Calculated properties

Task: estimate the r2SCAN result for ordered HgTe0.8Se0.2 (#160).
Answer: computed band gap 0.0 eV

Q: What does DD-r²SCANH with spin-orbit coupling give for spinel CdSc2S4?
A: The excess of the least direct gap over the band gap by DD-r2SCANH is 0.00 eV.

Task: estimate the r2SCAN result for AgZn2InS4 (#121).
Answer: density 4.56 g/cm³, energy above competing phases 18 meV/atom and cohesive energy 3.26 eV/atom

Q: What does r²SCAN+rVV10 give for Tl5Ag4Te4 (#87)?
A: The density is 8.86 g/cm³, the energy above competing phases is 39 meV/atom, the cohesive energy is 2.86 eV/atom and the states at Fermi level is 0.15 per eV per atom.

Task: estimate the a hydrogen-like model (on r²SCAN's band mass) result for a Cu interstitial defect in MgIn2N2 (#166) (remark: a hydrogen-like estimate).
Answer: defect's donor level, below the conduction-band bottom 0.00 eV and defect's deepest level, from the nearer band edge 0.00 eV

Q: What does r²SCAN+U+rVV10 give for Ba2CuF6 (Cmce)?
A: The density is 5.63 g/cm³ and the energy above competing phases is -21 meV/atom.

Q: What does RPBE give for the (11-21) surface of SmAgSi (P-62m)?
A: The adsorption energy of N by RPBE is -0.79 eV.

Task: estimate the r2SCAN result for BaCu4As3 (#123).
Answer: volume 19 Å³ per atom

Task: estimate the r2SCAN result for NaBiTe2 (#166).
Answer: computed least direct gap 1.66 eV and computed band gap with spin-orbit coupling 0.65 eV

Q: What does HSE06 give for orthorhombic lanthanum lutetium oxide?
A: The volume is 15 Å³ per atom.

Task: estimate the r2SCAN result for ZrTiAl (#194).
Answer: energy of formation -0.3 eV per atom

Q: What does HSE06 give for Ba3Ga4O9 (#2)?
A: The energy of formation is -2.4 eV per atom.